DFT results

Li18AgTa17O36 (space group Amm2) | DFT-r2SCAN | average volume per atom: 9.6 Å3/atom
Cs2BaNb2O7 (space group Fmm2) | DFT-r2SCAN | calculated density: 5.79 g/cm^3 | formation energy with respect to competing phases: -7 meV atom⁻¹ | crystal binding energy relative to isolated atoms: 5.85 eV/atom
Ba3GeO5 (space group I4/mcm) | DFT-r2SCAN | calculated density: 6.02 g/cm^3 | formation energy with respect to competing phases: -9 meV atom⁻¹ | crystal binding energy relative to isolated atoms: 5.42 eV/atom; vs experiment: Ba3GeO5 (tetragonal): density = 5.79 g/cm³
Mg6AuIn3 (1 0 5) surface (space group P4/mmm) | DFT-r2SCAN | workfunction: 3.83 eV
Mg3V2O8 (space group Cmce) | GW (G0W0 from r2SCAN) | calculated E_gap: 5.86 eV; vs experiment: optical gap = 3.85 eV (fundamental absorption boundary, optical absorption)
Ta2Te3 (0001) surface (space group P63/mmc) | r2SCAN+rVV10 | surface energy γ: 0.19 J/m2
Cd4Se3S (space group Pmn21) | r2SCAN+rVV10 | ECS flatness: 1.014 | percentage of total facet area from the dominant form in the equilibrium morphology: 20 % | Wulff-averaged surface energy: 0.52 J/m2 | formation energy of a 5 nm nanoparticle: -0.622 eV/atom
Zr2PSe2 (space group R-3m) | r2SCAN+rVV10 | average volume per atom: 22.4 Å3/atom
Mn3Pt7 (space group C2/m), neutral manganese vacancy (V_Mn) | DFT-r2SCAN | total magnetic moment change ΔM upon vacancy formation: 4.46 μB
CsIrO4 (space group I41/a) | DFT-r2SCAN | calculated density: 5.01 g/cm^3 | formation energy with respect to competing phases: 94 meV atom⁻¹ | crystal binding energy relative to isolated atoms: 4.12 eV/atom
La3ScO6 (space group R-3) | DFT-r2SCAN | separation between the STH level and the top of the valence band: 1.56 eV | E_ST(h⁺): 0.499 eV
V5Al2C3 (space group R-3m) | DFT-r2SCAN | total magnetic moment per atom: 0.00 μ_B/atom
Ag2CdSnTe3S (space group Cm) | HSE06 with spin-orbit coupling where it matters, averaged at 300 K, over all directions | average hole effective mass (HSE06): 0.38 m_0
Ta4CN (space group C2/m) | DFT-r2SCAN | average volume per atom: 13.6 Å3/atom
Mn8Ge (space group Fmmm) | DFT-r2SCAN | calculated density: 6.36 g/cm^3 | formation energy with respect to competing phases: 28 meV atom⁻¹ | crystal binding energy relative to isolated atoms: 3.35 eV/atom | D(E_F): 0.57 per eV per atom
CaSnF6 (01-12) surface (space group R-3) | DD-RSH-CAM, as a correction to r2SCAN+rVV10 | ionisation energy (DD-RSH-CAM): 14.99 eV | E_vac − E_CBM (DD-RSH-CAM): 2.28 eV
Mn2Fe3Co6Ge (space group Immm) | DFT-r2SCAN | G: 119 GPa | Young's modulus (Y): 299 GPa
LaAg2Al2 (1 1 2) surface (space group P4/nmm), slab: large | DFT-r2SCAN | O adsorption energy (r2SCAN): -2.402 eV
Sr2Mg13Zn4 (space group C2/m) | r2SCAN+rVV10 | total magnetic moment per atom: 0.00 μ_B/atom
BaSb2S4 (space group P21/c) | r2SCAN+rVV10 | total magnetic moment per atom: 0.00 μ_B/atom
Gd3Fe2Ni7 (space group R-3m) | DFT-r2SCAN | G: 61 GPa | Young's modulus (Y): 158 GPa
CsSrH3 (space group Pm-3m) | DFT-r2SCAN | calculated density: 3.22 g/cm^3 | formation energy with respect to competing phases: 23 meV atom⁻¹ | crystal binding energy relative to isolated atoms: 2.38 eV/atom
Tl2GeS3 (space group P-1) | DFT-HSE06 | ΔH_f: -0.47 eV/atom
AgBO2 (space group Cc) | DFT-r2SCAN | ΔH_f: -1.62 eV/atom